Computed values

With r2SCAN+rVV10//rev-vdW-DF2, we obtain for CO* on Co(0001) (0.85 nm² cell) (remark: not checked against measurements; the surface itself rearranges; a forced packing, past saturation; its magnetic state may differ from rev-vdW-DF2's) a ΔE_ads per adsorbate (mean, 16.5 nm^-2, negative = exothermic) of -0.99 eV. With LAK ΔSCF on r2SCAN geometries, we obtain for an In atom (with a share of the trapped electrons; neighbours O at 2.11, 2.15, 2.29 and 2.42 Å; nearest metal Zn at 2.61 Å; 2.18 Å from the defect) at an O vacancy holding one H (charge -1; as H on metal; the missing O was bonded to 1 In, 1 Ga and 1 Zn; nearest metals Zn at 1.5 Å, Ga at 1.9 Å, In at 2.2 Å, Zn at 2.7 Å and In at 3.1 Å) in a-InGaZnO₄ (low density, 5.24 g/cc) (remark: not checked against measurements; a learned potential made the glass; metals trap two of the electrons, and in HSE06 such forms are almost never as stable as charge +1; without the cell's charged background, about 0.2 eV higher per unit of positive charge) an E_B(In 3d) − ⟨E_B(In 3d, defect-free film)⟩ of -0.35 eV. With transition-state theory on r2SCAN+rVV10 with PBEsol's prefactor, we obtain for a single Ir adatom at an A-type step on Ir(111) with Co in every other edge site (remark: this method missed its lab check on barriers; the adatom is metastable, as it's lower once it enters or rearranges the surface; the added element's arrangement is assumed) a single-path hop rate of a step-attached adatom along the step foot at 25 °C of 1.3e-12 s⁻¹, a single-path hop rate of a step-attached adatom along the step foot at 100 °C of 1.1e-07 s⁻¹, a single-path hop rate of a step-attached adatom along the step foot at 250 °C of 0.048 s⁻¹ and a single-path hop rate of a step-attached adatom along the step foot at 400 °C of 63 s⁻¹. With LAK on r2SCAN geometries, we obtain for SiGe (F-43m) with Bi on 0.926% of the Ge sites (2.2×10²⁰ cm⁻³) (ordered alloy, periodic array of neutral dopants, at the undoped r2SCAN lattice, no spin-orbit coupling) (remark: not checked against measurements) a height of the Fermi level above the conduction band bottom in the undoped crystal with the same free-electron density and a uniform neutralising background of 0.103 eV. With RPBE//rev-vdW-DF2, we obtain for AlF* on Rh(211) (1.07 nm² cell) (remark: not checked against measurements; the surface itself rearranges) a ΔE_ads per adsorbate (mean, 16.9 nm^-2, negative = exothermic) of -2.76 eV. Calculations on the strontium nickel boride SrNi₁₂B₆ (R-3m, no. 166) (r2SCAN structure) with LAK + Boltzmann transport with a constant mean free path (remark: not checked against measurements) yield a transverse orbital magnetoresistance Δρ/ρ at Bλ = 100 T nm (averaged over three axes) of 2.4 %, a transverse orbital magnetoresistance Δρ/ρ at Bλ = 1000 T nm (averaged over three axes) of 48 %, a three-axis-averaged longitudinal orbital magnetoresistance at Bλ = 100 T·nm of 1.1 % and a three-axis-averaged longitudinal orbital magnetoresistance at Bλ = 1000 T·nm of 22 %. With r2SCAN, we obtain for Nb on C's site in 4H-SiC (P63mc) (4H polytype, quasi-cubic (k) C site, charge +1, Nb relaxed off the site) a Nb displacement from the ideal lattice site of 0.97 Å. Calculations on zb-GaN:Mg,Hf with Mg on 12.5% and Hf on 12.5% of cation sites (stress-free, one quasi-random Ga36Mg6Hf6N48 cell) with HSE06 on r2SCAN+rVV10 geometries (remark: not checked against measurements) yield a valence band offset relative to the wurtzite phase (anion-aligned) of -0.21 eV and a conduction-band offset relative to the wurtzite phase, aligned at the anions of -0.12 eV. Calculations on the reaction Ti(N(CH3)2)(NH2)* → Ti(HN(CH3)2)(NH)* on N/Ti-terminated TiN(100) with rev-vdW-DF2 (remark: this method puts whole depositions too far uphill) yield a reaction energy for separately adsorbed reactants and products of 1.19 eV. Calculations on the third transition state in the aqueous cleavage of the Si-N bond of Si(NH2)2-NH in the ring Si(NH2)2NH(SiH2NH)2 (a cluster model of silicon nitride) by water (helped by H3PO4) (3 further explicit waters, etchant at 1 mol/L, associative path; at this point: H transfer) with B3LYP-D4/C-PCM yield a Si-N bond distance (bond to the leaving group) of 1.805 Å and an imaginary frequency magnitude of 761 cm^-1. Calculations on Cu at an interstitial site in alpha-aluminium oxide (R-3c, no. 167) (charge +1, no free-carrier scattering, 1e20 defects/cm³, averaged over directions) with r2SCAN + T-matrix and Boltzmann transport (remark: this method missed its lab check on dopants that give free carriers; the defect's scattering is probably a little low; rough, as an atom is too loosely held to be harmonic) yield a lattice thermal conductivity reduction at 300 K of 24 % and an additional thermal resistivity at 300 K of 8.1 m K/kW. Calculations on the aqueous reaction H2SO4 + Si(OH)3(OB(OH)2) → S(O)2(OH)(OB(OH)2) + Si(OH)4 (undissociated molecules at 1 mol/L in pure water, no explicit solvent) with LC-ωPBE-D3(BJ)/SMD//B3LYP-D4 (remark: checked against only a few measurements) yield a ΔG at 25 °C of 14.3 kJ/mol. Calculations on the aqueous cleavage of the Sn-O bond of Sn(OH)3-OIn(OH)2(H2O) (a cluster model of an oxide of In, Ga, Zn or Sn, such as IGZO or ITO) by HF2⁻ (3 further explicit waters, etchant at 1 mol/L, a path on which the metal first binds the new group) with ωB97M-V/SMD//B3LYP-D4 (remark: this method missed its lab check; includes the metal's uptake of water; the metal may hold too few waters; forms with a further bridge, which can be much lower, were left out) yield a G_rel of the product complex (25 °C, reference: infinitely separated reactants) of -100.7 kJ/mol. With r2SCAN+rVV10, we obtain for polar orthorhombic (Pca21) ZrO₂ with Y on 12.5% of the cation sites and Ta on 12.5% of the cation sites (stress-free, one quasi-random Zr24Y4Ta4O64 cell, uniform polarization reversal through the tetragonal structure) (remark: this method missed its lab check; real films switch at far lower fields) a homogeneous-switching coercive field from the path's steepest slope, forward of 8.0 MV/cm and an ideal coercive field from the steepest point of the switching energy profile, backward of 9.0 MV/cm. Calculations on wurtzite Al₀.₇₅Sc₀.₂₅N doped with Zr (6.25% of cation sites), charge-compensated by cation vacancies (2.08% of cation sites) ((0001) film at +2% biaxial strain, one quasi-random Al32Sc12Zr3N48 cell) with r2SCAN+rVV10 yield a cell volume normalised by the number of cation sites of 23.26 Å^3, a ratio of lattice constants c/a of 1.440, a mean wurtzite internal parameter u of 0.4153 and a half the trace of the in-plane stress tensor (tensile positive) of 5.7 GPa. Calculations on the fcc Cu(111) / fcc Rh(111) junction (listed from the bottom up, coherent, strained by up to 3.1%, close-packed rows parallel) with r2SCAN (remark: an idealized interface) yield a Q_Bader/A of the lower Cu of 1.5 e/nm² and a top Rh net Bader charge per unit interface area of -1.5 e/nm².